formula & space group & system & method & calculated band gap [eV] \\
\hline
PbZrO$_{3}$ (lead zirconate) & P4mm, no. 99 & -0.75% biaxial strain in the (001) plane & DFT-LDA & 1.96 \\
CaAg$_{2}$NI & P4/mmm, no. 123 & - & HSE & 1.06 \\